Calculated properties

At the DFT-r2SCAN level, an O atom (bonded to 3 Ga; 3.47 Å from the defect) at an O vacancy holding one H (charge +1; as H on metal; the missing O was bonded to 3 Ga; nearest metals Ga at 1.8 Å, Ga at 2.1 Å, Ga at 2.4 Å, Ga at 3.2 Å and Ga at 3.5 Å) in Ga2O3 with an amorphous structure (remark: not checked against measurements; a learned potential made the glass; without the cell's charged background, about 0.2 eV higher per unit of positive charge; with the core hole its sign may differ) shows an O 1s XPS binding energy shift (initial-state approximation) referenced to the mean of all O sites in the defect-free film of -0.15 eV and an initial-state chemical shift of the O 1s XPS binding energy from the same atom's defect-free value of 0.07 eV.
According to B3LYP-D4/C-PCM, the second transition state in the aqueous cleavage of the Al-N bond of Al(OH)2(H2O)-NHAl(OH)2(H2O) (a cluster model of AlN) by two HF (3 further explicit waters, etchant at 1 mol/L, its parts already together, a path on which the metal first binds the new group; at this point: Al-F forms) has an abs(ν_imag) of 92 cm-1 and a ∠(incoming group···central atom–leaving group) of 75 degrees.
At the DFT-r2SCAN level, a nearest-neighbor Si_Hf–V_O pair in m-hafnium oxide (oxygen site having 3 hafnium neighbours, mean distance 2.08 Å, excess of spin-up over spin-down worth 0 μB at charge 0 and 1 μB at charge -1) (remark: the host also self-traps holes; such energies were too low in their lab check) shows a vertical transition energy for radiative hole capture, initial charge state -1 of 2.60 eV.
According to DFT-HSE06, a nearest-neighbor Be_Ga–F_N pair in GaN (gallium nitride) (ground-state configuration in each charge state) (remark: not checked against measurements) has a lowest principal value of the defect elastic dipole, q = -1, Fermi energy at the valence-band maximum (expansion positive) of -12.9 eV, a middle principal elastic dipole moment at charge -1, Fermi level at VBM (sign convention: positive expands the crystal) of -1.9 eV and a largest principal value of the elastic dipole tensor in charge state -1 with the Fermi level at the VBM (positive for lattice expansion) of 7.1 eV.
According to rev-vdW-DF2//r2SCAN+rVV10, the etch reaction LaCl3(s) + 2 CF3COOH(g) → LaCl(CF3COO)2(g) + 2 HCl(g) of bulk solid phase of LaCl3 (P63/m) (remark: only r2SCAN+rVV10 has a lab check's verdict) has an overall reaction energy per removed atom of 2.74 eV.
According to TASK on r2SCAN+rVV10 geometries, 2H-WS2 (P63/mmc) substitutionally doped with chlorine to 5.7×10²⁰ cm⁻³ (1.56% of the sulfur sites) (bulk vdW solid, neutral dopant array, undoped-host lattice parameters from r2SCAN+rVV10, site point group m, SOC off) (remark: not checked against measurements; another form is close in energy, and other methods may prefer it) has a doping-induced shift of the lowest sublevel of the split conduction band edge (majority spin) of -0.047 eV, a share of spectral weight held by the lowest level resulting from the splitting of the majority-spin CBM of 70 %, a doping-induced conduction band edge shift ΔEc for the second split level from the bottom (majority spin) of 0.041 eV and a spectral weight of the second-lowest component of the split conduction band edge, spin majority of 18 %.
According to optB86b-vdW on r2SCAN geometries, solute Ta atoms in NbAl3 (niobium trialuminide) (I4/mmm) (Δμi ≤ 0 and vacancy E_f ≥ 0 as the only bounds on the rich limits, no limits from other compounds) (remark: the same calculation in r2SCAN missed its lab check; this route is in doubt) has an activation energy for Al-vacancy-mediated diffusion at equilibrium under Nb-rich conditions, referenced to the most stable site of 2.82 eV and an equilibrium Ea for Al-vacancy-assisted diffusion from the ground-state site, Al-rich of 5.62 eV.
At the LAK on r2SCAN geometries level, an In atom (bonded to 6 O at 2.10 to 2.50 Å) in amorphous In-Zn-O with In:Zn = 2:1 (undefected host, quenched structure no. 5) (remark: such values missed their lab check, which had only other elements; a learned potential made the glass) shows a ¹¹⁵In C_Q of -223 MHz.